Formula & Case & Theory & Isotropic hyperfine interaction with the oxygen-17 nucleus [MHz] & Uniaxial hyperfine constant b of the oxygen-17 nucleus (A∥ = a + 2b) [MHz] & ¹⁷O CQ [MHz] & Spin density integrated over the atom's Voronoi cell [electrons] \\
\hline
baddeleyite-type HfO₂ & Ru incorporated on the Hf sublattice, charge +1, spin 3/2, about C1 symmetry, nucleus: O with 1 Ru at 2.06 Å and 3 Hf at 2.20 to 2.43 Å, 2.06 Å from the atom with the most spin & DD-PBE0 on HSE06 geometries & -3.86 & 3.17 & -3.75 & 0.097 \\